Simulation summary

| Formula | Space group | Method | Result |
|---|---|---|---|
| Cs₃La₂CeS₆ (cesium lanthanum cerium sulfide) | C2/m, monoclinic | r2SCAN+rVV10 | ⟨V_Bader⟩(Cs) 37.6 Å^3; ⟨V_Bader⟩(La) 21.7 Å^3; ⟨V_Bader⟩(Ce) 20.9 Å^3; ⟨V_Bader⟩(S) 34.6 Å^3 |
| Nb2(PO4)3 | Pbcn | r²SCAN | electronic density of states at the Fermi level N(E_F) 0.18 per eV per atom |
| LiPbCrO₄ (lithium lead chromium oxide) | Imma, orthorhombic | r2SCAN+U shifted to the HSE06 gap | n_a(589 nm) 2.24; n_b(589 nm) 2.26; refractive index along the c axis at 589 nm 2.37 |
| Cu-Zn compound CuZn₂ | Cmcm, orthorhombic | r²SCAN | average QTAIM charge of Cu -0.15 e; average QTAIM charge of Zn 0.07 e |
| Mo₆Fe₃NiN₂ (molybdenum iron nickel nitride) | P2₁, monoclinic | r²SCAN | E_f -0.17 eV atom⁻¹ |
| Ca₃CdBr₈ (calcium cadmium bromide) | R3̄m, rhombohedral | r2SCAN+rVV10 | E_f -1.98 eV atom⁻¹ |
| Mg-Rh-Sn compound MgRh₄Sn₃ | I4/mmm, tetragonal | r²SCAN | EFG tensor eigenvalue V_zz for Mg -0.48 ×10²¹ V/m²; η of the EFG at Mg 0.00; magnitude of C_Q(Mg) 2.33 MHz; highest pure quadrupole resonance frequency of magnesium 0.699 MHz; EFG tensor eigenvalue V_zz for Rh 1.34 ×10²¹ V/m²; η of the EFG at Rh 0.95 |
| Ba₂NiO₄ (barium nickel oxide) | I4/mmm, tetragonal | r2SCAN+U | resistivity–mean free path product along the worst axis 37.3 ×10⁻¹⁶ Ω m²; degree of transport spin polarisation 100 % |